First-principles data

* LaAg$_{4}$Ba (space group F$\bar{4}$3m, No. 216): PET-OMat-S (machine-learned potential) ΔH$_{f}$ -0.12 eV atom⁻¹